First-principles data

At the GGA-PBEsol level, Ta2RuFePb4O12 (I4/mmm, tetragonal) shows a net spin moment of 0.30 μB/atom. According to vdW-DF-cx, the (110) surface of CoCuAl2 (P4/mmm) (12.2 Å film) has a net spin moment of 0.09 μB/atom. At the LDA level, the (10-10) face of B35 FeGe (film 14.3 angstroms in thickness) shows a net spin moment of 0.76 μB/atom. At the revPBE level, PdCu2Rh3 (P-62m, hexagonal) shows a net spin moment of 0.22 μB/atom. According to GGA-PBEsol, cubic EuF2 has a net spin moment of 2.33 μB/atom. At the GGA-PBEsol level, a (001) thin film of MoFeSi2 (around 9 Å in thickness, indices relative to the ordered structure's axes, outermost Mo exchanged for Cr) shows a net spin moment of 0.58 μB/atom. According to GGA-PBE, the (100) face of C38-type AlMnGe (film 9.6 angstroms in thickness) has a net spin moment of 0.74 μB/atom. According to LDA, L21 SnFeRu2 has a net spin moment of 0.98 μB/atom. In experiments on it, the saturation moment per atom is 0.825 μB (Heusler, 77 K, in a field of 7 kOe). According to GGA-PBE, the (111) surface of L12 PtNi3 (Pm-3m) (6.3 Å film) (remark: doubtful) has a net spin moment of 0.69 μB/atom. According to GGA-PBE, the (110) face of CoRhFe2 (P4/mmm, tetragonal) (film 8.2 angstroms in thickness) has a net spin moment of 2.14 μB/atom. At the HSE06 level, H4FeMnO4 (P2/m, monoclinic) (remark: not the ground state) shows a net spin moment of 0.90 μB/atom. According to GGA-PBE, the (100) surface of YMnSi (P4/nmm) (9.7 Å film) has a net spin moment of 0.67 μB/atom. According to rSCAN, GaFe2O4 (Fd-3m, cubic) has a net spin moment of 1.29 μB/atom. Experimentally, it has a saturation moment per atom of 0.679 μB (spinel, quenched). According to GGA-PBEsol, LiFeO2 (I41/amd) has a net spin moment of 0.73 μB/atom. According to r²SCAN, an atomically thin sheet of VSe2 (P-3m1, trigonal) (1-layer slab) (remark: not the ground state) has a net spin moment of 0.33 μB/atom. According to WC, CrTiN2 (P4/mmm, tetragonal) has a net spin moment of 0.62 μB/atom.